Computed values

[r2SCAN+D3(BJ)] ordered Hf0.75Zr0.25SSe in P2/m, neutral V_{Se} (next to 1 Hf and 2 Zr), pure-element reservoirs, 24-atom supercell: formation enthalpy = 3.83 eV
[HSE] Sr2AgZn in P4/mmm, neutral Ag interstitial, 32-atom cell, from the pure elements (remark: doubtful: it includes the strain energy of another functional's geometry): formation enthalpy = 0.94 eV
[MS1] SrYAl4 in F-43m, neutral V_{Al}, pure-element reservoirs, 24-atom supercell (remark: doubtful: it includes the strain energy of another functional's geometry): formation enthalpy = 1.63 eV
[SevenNet-0 (machine-learned potential)] Ni2AuSn4 in R-3m, neutral Ni_{i}, pure-element reservoirs, 28-atom supercell: formation enthalpy = 0.01 eV
[rMS-RPBEl] NiAgIn4 in P4/mmm, neutral Ni_{In}, pure-element reservoirs, 24-atom supercell (remark: doubtful: it includes the strain energy of another functional's geometry): formation enthalpy = 1.19 eV
[HSE] In2AlAs3 in P-3m1, neutral Al-on-As antisite (next to 6 In), 24-atom cell, from the pure elements (remark: doubtful: it includes the strain energy of another functional's geometry): formation enthalpy = 0.87 eV
[r²SCAN] MnCoNi6 in C2/m, neutral V_{Ni} (next to 1 Co, 3 Mn and 8 Ni), pure-element reservoirs, 32-atom supercell: formation enthalpy = 1.61 eV
[GGA-PBEsol] TiTaV2O6 in R3, neutral Li_{i}, pure-element reservoirs, 40-atom supercell: formation enthalpy = -0.48 eV
[r²SCAN] SrAsH in R3m, neutral O_{i}, pure-element reservoirs, 48-atom supercell: formation enthalpy = -2.24 eV
[GGA-PBEsol] CaPtP in P213, neutral N_{i}, pure-element reservoirs, 24-atom supercell: formation enthalpy = 0.69 eV
[SCAN] marcasite iron disulphide in Pnnm, neutral Fe_{i}, 24-site supercell, μ_Fe at the Fe-rich limit (remark: doubtful: it includes the strain energy of another functional's geometry): formation enthalpy = 3.02 eV
[PBEsol+D3] ordered Mg0.5Zn0.5O in C222, neutral V_{Zn} (site 1 of 2), pure-element reservoirs, 24-atom supercell (remark: doubtful: it includes the strain energy of another functional's geometry): formation enthalpy = 6.19 eV